Calculated properties

trivanadium pentoxide (V₃O₅) [Cmcm] | r²SCAN+U | calculated density: 4.32 g cm⁻³ | signed distance to the hull of all other phases (positive above): 14 meV/atom | DOS at the Fermi level: 0.27 per eV per atom [measured: V3O5 (P2/c): density = 4.73 g/cm³]
Ni₃GeS₅ [Cmcm] | r²SCAN+rVV10 | calculated density: 4.25 g cm⁻³ | signed distance to the hull of all other phases (positive above): 270 meV/atom | cohesive energy: 4.00 eV/atom | DOS at the Fermi level: 0.51 per eV per atom
Co₂CrVSi₂ [P2₁/m] | GGA-PBEsol | calculated density: 6.67 g cm⁻³ | signed distance to the hull of all other phases (positive above): 50 meV/atom | DOS at the Fermi level: 0.46 per eV per atom
ScSnSbS5 [P21/m] | r²SCAN+rVV10 | calculated density: 3.74 g cm⁻³ | signed distance to the hull of all other phases (positive above): 73 meV/atom | cohesive energy: 4.15 eV/atom | DOS at the Fermi level: 0.13 per eV per atom
Rh₂SbTe₆ [C2/m], no spin | r²SCAN+rVV10 | calculated density: 7.67 g cm⁻³ | cohesive energy: 3.60 eV/atom | DOS at the Fermi level: 0.341 per eV per atom
In₂ZnSiN₄ [Pmn2₁] | r²SCAN | calculated density: 6.18 g cm⁻³ | signed distance to the hull of all other phases (positive above): 36 meV/atom | cohesive energy: 4.26 eV/atom
ordered Sc₀.₇₅In₀.₂₅N [P6₃/mmc] | r²SCAN | calculated density: 4.63 g cm⁻³ | signed distance to the hull of all other phases (positive above): 137 meV/atom | cohesive energy: 5.73 eV/atom
Pt₂ZrHfGeSi [P2₁/m] | r²SCAN+D4 | calculated density: 12.79 g cm⁻³ | signed distance to the hull of all other phases (positive above): 32 meV/atom | DOS at the Fermi level: 0.07 per eV per atom